Os [P63/mmc], N trapped at a vacancy, vacancies in equilibrium, under 1 bar of N2, if no compound forms by r2SCAN+rVV10 on rescaled r2SCAN geometries (remark: not checked against measurements) => log10 of the nitrogen solubility (atoms per host atom) at 100 °C -63.8, log10 of the nitrogen solubility (atoms per host atom) at 400 °C -37.2, log10 of the nitrogen solubility (atoms per host atom) at 800 °C -24.9
V_In near the Al₂O₃/In₀.₅Ga₀.₅As(110) interface, 2.6 Å into the In₀.₅Ga₀.₅As from interface 2, lower (110) In₀.₅Ga₀.₅As surface against Al₂O₃, 4 As nearest neighbours by HISS (remark: one site in one model; one charge is only metastable; the defect moves or rebonds away from this site; includes a wider rearrangement of the stack; the same calculation in HSE06 missed its lab check) => Et − Ev (+1/0), In₀.₅Ga₀.₅As 1.12 eV
alpha-gallium(III) nitride, Hg replacing Ga (HgGa), charge +1, spin 1, about Cs symmetry, nucleus: Ga with 4 N at 1.93 to 1.95 Å, 3.91 Å from the atom with the most spin, mean of 2 alike by DD-PBE0 on HSE06 geometries => ⁶⁹Ga quadrupole coupling constant -7.72 MHz, N↑ − N↓ in the atom's Voronoi cell 0.002 electrons
β-Ga2O3 [C2/m], S on O's site next to interstitial H, on the O site with 3 Ga neighbours at a mean 1.91 Å, net spin 0 μB at charge +3 and 1 μB at charge +2 by HSE06 (remark: a lower electronic state was found; one charge is never the lowest (negative U); the pair isn't bound at some charges; one vibration describes it poorly; from an extrapolated curve; such values missed their lab check) => Huang–Rhys S of the final charge state +2 after a vertical transition at the geometry of charge state +3 66
SiH₂Cl₂* → SiHCl₂* + H* on Si-terminated Mo₃Si(110) with 8.9 Si/nm² preadsorbed, lateral cell area: 1.35 nm² by RPBE//rev-vdW-DF2 (remark: it binds differently on the clean surface) => change in apparent activation energy relative to the clean surface, both measured from the gas phase 1.45 eV
In-Ga-Zn oxide (amorphous, 4:1:1 metal atomic ratio), In atom (neighbours O at 2.06, 2.18, 2.20, 2.20 and 2.55 Å; H at 1.87 Å; nearest metal In at 3.14 Å; 1.87 Å from the defect) at an O vacancy holding two H (charge 0; as two H on metals; the missing O was bonded to 4 In; nearest metals In at 2.1 Å, In at 2.2 Å, In at 2.3 Å, In at 2.4 Å and Ga at 3.2 Å) by LAK ΔSCF on r2SCAN geometries (remark: not checked against measurements; a learned potential made the glass) => In 3d BE shift vs. mean In BE of the defect-free film 0.18 eV
bare Cu(111) surface, N atom (bonded to 2 C and Zr, and to Cu of the surface; one of 2 alike) of intact adsorbed Zr(NMe2)4, at a coverage of 0.67/nm² by PBEsol ΔSCF on r2SCAN+rVV10 geometries (remark: not checked against measurements) => N 1s XPS chemical shift vs. N bonded to 2 C and Zr in gas-phase Zr[N(CH3)2]4 (adsorbate-free surface work function added) 0.26 eV
wurtzite GaN with Ca on 8.33% of the cation sites and Ti on 8.33% of the cation sites, (0001) film at 0% biaxial strain, one quasi-random Ga40Ca4Ti4N48 cell by r2SCAN+rVV10 => average Born dynamical charge of N transverse to the c axis -2.72 e, average Born effective charge of N along the c axis -2.88 e
α-AlF3(11-20), reaction Al(NMe2)2* + F* + HNMe2(g) → Al(NMe2)3* + HF(g) at a top Al atom (originally bonded to 5 F), 1.39 nm² cell by ωB97M-V//r2SCAN+rVV10 (remark: not checked against measurements; a state may be metastable) => reaction energy of ligand uptake 2.19 eV
adsorbed NO on Ru(0001) with preadsorbed CH₂CHCH₂ at 2.9 per nm², lateral cell area: 1.02 nm² by rev-vdW-DF2 (remark: this method missed its lab check on clean surfaces) => binding energy to the surface (negative if bound) -3.07 eV, change in adsorbate binding energy from the clean surface (positive = weakened, negative = strengthened) -0.20 eV
gaseous AsH2(NHMe), name: (methylamino)arsine by binary-encounter-Bethe (BEB) theory on G0W0 levels//ωB97X-D3(BJ) (remark: this method missed its lab check) => σ_max (total electron-impact ionization) 10.6 Å²
WSi₂(001)/Pca2_1-ZrO₂(001)/WSi₂(001) junction in short circuit with Si termination of both electrodes, 8 cation planes thick, tetragonal WSi2 strained to fit the film, abrupt single-domain model, polarization counted from cubic fluorite, polarized from bottom to top, with one O moved from the film's outermost layer into the electrode at the bottom interface, one per 53 Å², neutral cell, planes counted from the interface that the polarization points away from by r2SCAN+rVV10 (remark: not checked against measurements) => g(EF) for cation layer 1 0.049 per eV per cation, g(EF) for cation layer 2 0.0017 per eV per cation, g(EF) for cation layer 3 0.00013 per eV per cation, g(EF) for cation layer 4 1.3e-05 per eV per cation, g(EF) for cation layer 5 2.3e-05 per eV per cation, g(EF) for cation layer 6 0.00032 per eV per cation
MoSi₂(001)/Pca2_1-Hf₀.₅Zr₀.₅O₂(001)/MoSi₂(001) junction in short circuit with Si termination of both electrodes, 8 cation planes thick, ordered alloy, tetragonal MoSi2 strained to fit the film, abrupt single-domain model, polarization counted from cubic fluorite by PBEsol with a finer k-mesh on r2SCAN+rVV10 geometries (remark: the same calculation in r2SCAN+rVV10 missed its lab check; includes any change in the interface's bonding) => electron barrier with polarization pointing away from the electrode minus that with it pointing toward the electrode -0.92 eV
vapor-phase ligand metathesis of SiCl₃CH₃ with Al(CH₃)₃ giving SiCl₂(CH₃)₂ and Al(CH₃)₂Cl by PBE0-D3(BJ)//ωB97X-D3(BJ) (remark: not checked against measurements) => ΔH of reaction at 298 K -89.2 kJ mol⁻¹
SiCl₄ adsorbed on silicon-terminated CoSi₂(111) with a precoverage of 3.4 cyclopentadienyl per nm², lateral cell area: 1.49 nm² by rev-vdW-DF2 (remark: the search may have missed a lower arrangement of the layer) => maximum Cl-Si bond length within the adsorbate 2.04 angstrom
amorphous HfO₂ film on amorphous In₂O₃, Hf atom (bonded to 5 O at 2.01 to 2.19 Å and 1 F at 2.11 Å; bonded to the added F; 5.7 Å into the amorphous HfO2 from the other interface) at an O vacancy with added F (charge +1; 5.5 Å into the amorphous HfO2 from the interface) in a stack by HSE06 ΔSCF (remark: atoms' shifts narrowly missed their lab check; one small model of the interface; the frozen core made Hf's shifts 21% too large in test molecules) => Hf 4f core-electron binding energy shift (ΔCEBE), zeroed at the interior average of the amorphous HfO₂ film without the defect 0.53 eV